Crystal, Symmetry, System, Method, Remark, Result
TiKH3, Pm-3m, -, r²SCAN, not the ground state; doubtful, D(E) averaged from about 0.4 eV below to about 0.4 eV above E_F 0.716 states/eV per atom
NbZr2HfO8, Pmm2, -1.6% uniaxial strain along [001], GGA-PBE, doubtful, D(E) averaged from about 0.4 eV below to about 0.4 eV above E_F 0.257 states/eV per atom
ZnCdPBr, Cm, on the lattice of FeZnPBr, GGA-PBE, -, D(E) averaged from about 0.4 eV below to about 0.4 eV above E_F 0.151 states/eV per atom
GaIn2, Fmmm, Fmmm order, GGA-PBEsol, -, D(E) averaged from about 0.4 eV below to about 0.4 eV above E_F 0.426 states/eV per atom
SnTaBa2O6, P4/mmm, -, GGA-PBE, -, D(E) averaged from about 0.4 eV below to about 0.4 eV above E_F 0.154 states/eV per atom
GaAlCo2Ag2O6, Pmm2, -, RPBE, not the ground state, D(E) averaged from about 0.4 eV below to about 0.4 eV above E_F 0.380 states/eV per atom; degree of spin polarisation around E_F -92.29 %; largest local magnetic moment (spin contribution) 2.543 μ_B
TiTaWVC2, Pm, +0.75% uniaxial strain along [100], GGA-PBE, -, D(E) averaged from about 0.4 eV below to about 0.4 eV above E_F 0.484 states/eV per atom; strain energy E_s 0.711 meV atom⁻¹; uniaxial tensile stress (negative in compression) 2.747 GPa
Sn4GeSi7, Cm, +1% uniaxial strain along [010], DFT-LDA, -, D(E) averaged from about 0.4 eV below to about 0.4 eV above E_F 0.107 states/eV per atom; strain energy E_s 0.655 meV atom⁻¹; uniaxial tensile stress (negative in compression) 0.979 GPa
W2MoReS8, Imm2, -, GFN1-xTB (tight binding), doubtful: it relaxed to a cell whose proportions differ from the given one's by over 8%, D(E) averaged from about 0.4 eV below to about 0.4 eV above E_F 0.218 states/eV per atom; isotropic shear modulus μ (Hill approximation) 25.19 GPa; Hill-averaged Young's modulus 65.70 GPa
TiMo3S4Se4, Pmm2, "+3% biaxial strain in the (010) plane, other dimensions held", r²SCAN, "doubtful: the average over energy may be far from the value at the Fermi level itself, and can even change the other way", D(E) averaged from about 0.4 eV below to about 0.4 eV above E_F 0.303 states/eV per atom
Mn2Zr, P63/mmc, on the lattice of TiMn2, GGA-PBEsol, -, D(E) averaged from about 0.4 eV below to about 0.4 eV above E_F 1.254 states/eV per atom
ZrTa2Nb3N6, C2/m, at 8 GPa, GGA-PBE, -, D(E) averaged from about 0.4 eV below to about 0.4 eV above E_F 0.419 states/eV per atom
Zr2Hf3S5Te5, P3m1, "+1.5% biaxial strain in the (0001) plane, other dimensions held", r2SCAN+D3(BJ), doubtful, D(E) averaged from about 0.4 eV below to about 0.4 eV above E_F 0.139 states/eV per atom
Cu3Au3Li4Ge2, Cm, -, GGA-PBE, -, D(E) averaged from about 0.4 eV below to about 0.4 eV above E_F 0.314 states/eV per atom
Mn2NCl, Pm, -, GGA-PBEsol, -, D(E) averaged from about 0.4 eV below to about 0.4 eV above E_F 0.523 states/eV per atom
GaCuO2, P3m1, -0.5% biaxial strain in the (0001) plane, DFT-LDA, -, D(E) averaged from about 0.4 eV below to about 0.4 eV above E_F 0.416 states/eV per atom; largest local magnetic moment (spin contribution) 0.000 μ_B